Simulation summary

compound & symmetry & case & theory & remark & result \\
\hline
Rb3ClBr2 & P-3m1, No. 164 & - & LDA & - & elastic constant C33 24.93 GPa; elastic constant C44 16.02 GPa; Poisson's ratio (Hill) 0.307; isotropic aggregate VP 2.999 km s⁻¹; speed of sound (shear waves, polycrystal) 1.583 km s⁻¹; Debye temperature ΘD from the average sound velocity 160.0 K \\
PbGeAs2 & P-4m2, No. 115 & - & vdW-DF & doubtful: it relaxed to a cell whose proportions differ from the given one's by over 8% & ΔEf 0.13 eV atom⁻¹ \\
CuPt3Cr2 & P4/mmm, No. 123 & - & PET-OMat-S (machine-learned potential) & - & volume per atom 13.6 Å3/atom \\
In6P4AsSb & P3m1, No. 156 & -1% biaxial strain in the (0001) plane & PBEsol & - & volume per atom 26.9 Å3/atom \\
GeSeS & P-4m2, No. 115 & - & vdW-DF-cx & doubtful: the cell is unstable against strain in DFT & Hill shear modulus 13.56 GPa; E_VRH 35.51 GPa; elastic constant C11 103.7 GPa; elastic constant C12 9.27 GPa; elastic constant C13 16.17 GPa; elastic constant C33 30.24 GPa \\
NiCaBr6 & R-3, No. 148 & - & PBEsol+DMFT & - & largest lasting magnetic moment of any d shell in the paramagnetic regime 0.007 Bohr magnetons; largest instantaneous d-shell magnetic moment 1.105 Bohr magnetons \\
AlZnAgPd & P-43m, No. 215 & - & AM05 & - & density of states within about 0.4 eV of the Fermi energy 0.285 states/eV per atom \\
Sc3Cu2Zn & P4/mmm & - & PET-OMAD-S (machine-learned potential) & without LO-TO splitting & highest Γ-point phonon frequency 227 cm⁻¹ \\